Computed values

OH-terminated hexagonal La$_{2}$O$_{3}$(0001) at a coverage of 10.0 OH nm⁻², reaction [C6H6N]* + MoCl5 → Cl* + [C6H6N]MoCl4 at a full inhibitor layer of aniline (bound by aniline + OH* → C6H6N* + H2O; 3.3 per nm²), less one molecule per cell,, 1.20 nm² cell by HSE06-D3(BJ)//r²SCAN+rVV10 (remark: not checked against measurements; in the adsorbed product the ligand only bridges to the surface; its electronic state is in doubt; the slab has a lower form; the surface has many forms, and lower ones may exist) → ΔE$_{r}$ for forming the adsorbed products from the non-interacting reactants -2.17 eV
wurtzite CoO(0001) with 5.7 bridging OH per nm² (a model of cobalt's native oxide), reaction [C6H6N]* + Ru(tmm)(CO)3 → [C6H6N]Ru(tmm)(CO)2* + CO (Ru(tmm)(CO)3 = tricarbonyl(trimethylenemethane)ruthenium) at a full inhibitor layer of aniline (bound by aniline + OH* → C6H6N* + H2O; 3.6 per nm²), less one molecule per cell,, 1.40 nm² cell, gas at 10 Pa by transition-state theory on HSE06-D3(BJ)//r²SCAN+rVV10 (remark: not checked against measurements; a higher saddle may lie on the way; from a constrained structure, not a true saddle; the constraint may raise the top; with estimated vibrations) → log10 of the surface reaction rate constant relative to the adsorbed state, k in s⁻¹, T = 250 °C -24.3
pristine (100) surface of TiN, reaction Rh(acac)3 → Rh(acac)2* + acac* (Rh(acac)3 = tris(acetylacetonato)rhodium), 1.78 nm² cell by RPBE//r²SCAN+rVV10 (remark: not checked against measurements) → ΔE$_{r}$ for forming the adsorbed products from the non-interacting reactants -0.66 eV
bare (111) face of copper, reaction Ru(tmm)(CO)3 → Ru(tmm)(CO)2* + CO* (Ru(tmm)(CO)3 = tricarbonyl(trimethylenemethane)ruthenium) at a full inhibitor layer of 1,2,4-triazole (bound by triazole → C2H2N3* + ½ H2; 5.4 per nm²), 1.48 nm² cell, gas at 10 Pa by transition-state theory on optB88-vdW//r²SCAN+rVV10 (remark: not checked against measurements; a spectator ligand has slipped on or left its metal; the inhibitors move aside, over an unknown barrier; with estimated vibrations) → log₁₀ of the net reaction rate per surface site (s⁻¹) at 150 °C, side reactions ignored -20.0, log₁₀ of the net reaction rate per surface site (s⁻¹) at 250 °C, side reactions ignored -16.4, log₁₀ of the net reaction rate per surface site (s⁻¹) at 350 °C, side reactions ignored -13.9
bare TaN(100) (cubic, distorted), (cyclopentadienyl)trimethoxohafnium adsorbed, 1.54 nm² cell, gas at 10 Pa by transition-state theory on optB88-vdW//r²SCAN+rVV10 (remark: not checked against measurements; a structure isn't fully relaxed; its electronic state is in doubt; the ideal slab's distortion is peculiar to this cell) → base-10 logarithm of the equilibrium fractional coverage of the intact adsorbate at 250 °C, without reactions 0.0
Mo(110), with half a layer of O in threefold hollows (2×1), HfCl4 adsorbed on a full inhibitor layer of (dimethylamino)trimethylsilane (bound by SiMe3(NMe2) → SiC3H9* + C2H6N*; 1.1 per nm²), 1.82 nm² cell by transition-state theory on rev-vdW-DF2//r²SCAN+rVV10 (remark: not checked against measurements; with estimated vibrations) → Arrhenius E$_{des}$ for intact molecular desorption at 250 °C 0.97 eV, log10 of the molecular desorption rate constant in s⁻¹ at 150 °C 5.8, log10 of the molecular desorption rate constant in s⁻¹ at 250 °C 8.0, log10 of the molecular desorption rate constant in s⁻¹ at 350 °C 9.5
a-SiO$_{2}$ with a surface OH coverage of 4.1 per nm², reaction O-H* + Ru(EtCp)2 → O-Ru(EtCp)* + EtCpH (Ru(EtCp)2 = bis(ethylcyclopentadienyl)ruthenium) at a full inhibitor layer of benzoic acid (bound by PhCOOH + OH* → C7H5O2* + H2O; 3.4 per nm²), less one molecule per cell,, 1.45 nm² cell, gas at 10 Pa by transition-state theory on r²SCAN+rVV10 (remark: not checked against measurements; one patch of a glass that a learned potential made; the slab has a lower form; with estimated vibrations) → log₁₀ of the net reaction rate per surface site (s⁻¹) at 150 °C, side reactions ignored -33.2, log₁₀ of the net reaction rate per surface site (s⁻¹) at 250 °C, side reactions ignored -27.4, log₁₀ of the net reaction rate per surface site (s⁻¹) at 350 °C, side reactions ignored -23.5
bare W(110), (cyclopentadienyl)trimethoxohafnium adsorbed on a full inhibitor layer of butanethiol (bound by BuSH → C4H9S* + ½ H2; 6.1 per nm²), less one molecule per cell,, 1.48 nm² cell by r²SCAN+rVV10 (remark: not checked against measurements; the reference layer relaxed to a lower form) → molecular adsorption energy, E(surface + molecule) − E(surface) − E(molecule) -0.73 eV
amorphous HfO2 with 6.7 OH per nm², reaction O-H* + HfCp(OMe)3 → O-Hf(OMe)3* + CpH (HfCp(OMe)3 = (cyclopentadienyl)trimethoxohafnium) at a full inhibitor layer of aniline (bound by aniline + OH* → C6H6N* + H2O; 4.2 per nm²), less one molecule per cell,, 1.19 nm² cell, gas at 10 Pa by transition-state theory on ωB97M-V//r²SCAN+rVV10 (remark: not checked against measurements; a higher saddle may lie on the way; one patch of a glass that a learned potential made; the top may be a constrained point on the way into the layer; with estimated vibrations) → log₁₀ of the net reaction rate per surface site (s⁻¹) at 150 °C, side reactions ignored -3.6, log₁₀ of the net reaction rate per surface site (s⁻¹) at 250 °C, side reactions ignored -4.6, log₁₀ of the net reaction rate per surface site (s⁻¹) at 350 °C, side reactions ignored -5.3
bare Ru(0001), reaction HfCp2Me2 → C12H15Hf* + H* (by C-H scission; HfCp2Me2 = bis(cyclopentadienyl)dimethylhafnium) at a full inhibitor layer of (dimethylamino)trimethylsilane (bound by SiMe3(NMe2) → SiC5H14N* + ½ H2; 1.9 per nm²), less one molecule per cell,, 1.57 nm² cell, gas at 10 Pa by transition-state theory on optB88-vdW//r²SCAN+rVV10 (remark: not checked against measurements; an unconfirmed saddle; the inhibitors move aside, over an unknown barrier; with estimated vibrations) → log10 of the reactive sticking probability at 250 °C 0.0
pristine (100) surface of TiC, reaction C4H9S* → C4H8 + SH* at a full inhibitor layer of butanethiol (bound by BuSH → C4H9S* + H*; 2.5 per nm²), 1.21 nm² cell by transition-state theory on optB88-vdW//r²SCAN+rVV10 (remark: r2SCAN+rVV10 missed its lab check on layers' densities and losses) → forward activation energy from the Arrhenius equation at 250 °C 1.19 eV, 250 °C rate constant in the forward direction, as log10(k/s⁻¹) 3.1
a-InGaZnO$_{4}$ with a surface OH coverage of 6.9 per nm², bis(ethylbenzene)molybdenum adsorbed, 1.16 nm² cell by r²SCAN+rVV10 (remark: an electron probably moves on adsorption; one patch of a glass that a learned potential made; the slab has a lower form) → shortest distance from the molecule's Mo to the surface's H 2.84 angstrom, net Bader charge of the adsorbed molecule 0.22 e